{"formula": "trigonal Ce₂SnO₆", "sg": "P3̄m1, no. 164", "xc": "DFT-PBEsol", "bulk modulus [GPa]": 193}
{"formula": "orthorhombic ordered PtGe₀.₅Si₀.₅", "sg": "Pmn2₁, no. 31", "case": "biaxial ε∥ = +0.5%, (010) plane", "xc": "DFT-PBEsol", "density of states within about 0.2 eV of the Fermi level [states/eV per atom]": 0.249}